DFT results

Task: estimate the r²SCAN+rVV10 result for Ga2AlSbTe6 (P21/c, #14).
Answer: ΔE_f -0.3 eV/atom

Task: estimate the HSE06 hybrid DFT result for AlSbF8 (C2/c, #15).
Answer: calculated E_g 7.2 eV

Q: What does r2SCAN meta-GGA give for Fe4CoB3 (Fmm2, #42)?
A: The ΔE_f is -0.2 eV/atom.

Q: What does r²SCAN+U give for VOF (P212121, #19)?
A: The ΔE_f is -2.7 eV/atom.

Task: estimate the HSE06 hybrid DFT result for La2Si2O7 (Pnma).
Answer: ΔE_f -3.4 eV/atom

Q: What does r²SCAN+rVV10 give for stibnite (Sb2S3)?
A: The energy change ΔE on losing sulfur as a solid is 0.53 eV per S atom and the first-step mass loss due to S release is 28.3 %.

Task: estimate the r²SCAN+rVV10 result for FeInTe2 (Fdd2).
Answer: site magnetic moment (max.) 3.29 μ_B, net magnetization 0.00 T and FM stabilisation energy against the most favourable competing order -221 meV per magnetic atom

Q: What does r2SCAN meta-GGA give for MgMnNi4 (F-43m, #216)?
A: The incompressibility is 151 GPa.

Task: estimate the r2SCAN meta-GGA result for pyrochlore TlTaO3.
Answer: crystal density 9.50 g/cc and cohesive energy 6.19 eV/atom

Q: What does r2SCAN meta-GGA give for Hf2Fe9Ge4Si2 (R-3m, #166)?
A: The V/N is 13 Å^3/atom.

Q: What does r²SCAN+rVV10 give for In2GeSe2 (P-3m1, #164)?
A: The V/N is 25 Å^3/atom.

Q: What does r2SCAN meta-GGA give for Ga2B3 (Cmmm, #65)?
A: The crystal density is 4.44 g/cc, the decomposition energy ΔE_d (compound minus competing phases) is 300 meV per atom, the cohesive energy is 4.55 eV/atom and the DOS at E_F is 0.19 per eV per atom.

Q: What does r²SCAN+U+rVV10 give for ScSiF7 (Imma, #74)?
A: The crystal density is 2.93 g/cc.

Q: What does HSE06 hybrid DFT give for Mg3SbP (R3c, #161)?
A: The calculated E_g is 0.9 eV.

Task: estimate the diffusion Monte Carlo on cohesion (with LDA's fixed nodes) result for Mg5Be7As8 (C2/m, #12).
Answer: atomisation energy per atom calculated with diffusion QMC 3.15 eV/atom

Q: What does r²SCAN+rVV10 give for BiMoO4 (P21/c, #14)?
A: The ΔE_f is -1.9 eV/atom.

Task: estimate the r²SCAN+rVV10 result for Bi14Mo5O36 (C2).
Answer: crystal density 8.08 g/cc, decomposition energy ΔE_d (compound minus competing phases) 6 meV per atom and cohesive energy 4.77 eV/atom

Q: What does r2SCAN meta-GGA give for TiCrRuSi (F-43m, #216)?
A: The ΔE_f is -0.6 eV/atom.

Q: What does r2SCAN meta-GGA give for Co2VAl (Fm-3m)?
A: The V/N is 12 Å^3/atom.

Task: estimate the PBEsol+DMFT at 600 K with a fixed double counting, paramagnetic result for CuCo2Se2 (P-4m2, #115) (double counting: fixed, bands: pbesol, kelvin: 600).
Answer: E_g (DMFT, paramagnetic) 0.0 eV, m*/m_band (DMFT) 3.17, DMFT electronic specific heat coefficient per formula unit 61.9 mJ/(mol K²), maximum persistent local magnetic moment along one axis in the paramagnetic state (DMFT) 1.28 μ_B and largest equal-time local moment ⟨m_z²⟩^(1/2) from dynamical mean-field theory (DMFT) 1.78 μ_B

Task: estimate the r2SCAN meta-GGA result for LiBaB8 (P4mm).
Answer: total magnetic moment per atom 0.0 μB per atom

Q: What does r²SCAN+U give for Fe3RhO6 (Cm, #8)?
A: The total magnetic moment per atom is 0.0 μB per atom.

Q: What does r2SCAN meta-GGA give for a (103) slab of MnCu2 (I4/mmm, #139)?
A: The E_surf is 1.8 J/m^2.

Q: What does r2SCAN meta-GGA give for ZnMo2O7 (R-3)?
A: The V/N is 18 Å^3/atom.

Task: estimate the r²SCAN+rVV10 result for Ni2MoS5 (P3m1) (remark: the magnetic order is undecided).
Answer: total magnetic moment per atom 0.0 μB per atom

Task: estimate the r²SCAN+U result for Mn4O5(OH)3 (P1, #1).
Answer: calculated E_g 1.1 eV

Q: What does r2SCAN meta-GGA give for AlCr2V4N7 (R-3m) (no spin)?
A: The incompressibility is 342 GPa.

Task: estimate the r2SCAN meta-GGA result for SrMn2Ge (I4/mmm, #139).
Answer: ΔE_f -0.4 eV/atom

Task: estimate the r²SCAN+rVV10 result for VCr2CoAs3 (C2/m).
Answer: ΔE_f -0.3 eV/atom

Q: What does r2SCAN meta-GGA give for InMoN2 (C2/m, #12)?
A: The crystal density is 7.50 g/cc, the decomposition energy ΔE_d (compound minus competing phases) is 107 meV per atom, the cohesive energy is 4.66 eV/atom and the DOS at E_F is 0.17 per eV per atom.

Task: estimate the r2SCAN meta-GGA result for La2SiO4 (P1, #1).
Answer: total magnetic moment per atom 0.0 μB per atom

Task: estimate the r²SCAN+rVV10 result for Al2HfS5 (P-1, #2).
Answer: crystal density 4.06 g/cc, decomposition energy ΔE_d (compound minus competing phases) 68 meV per atom and cohesive energy 5.09 eV/atom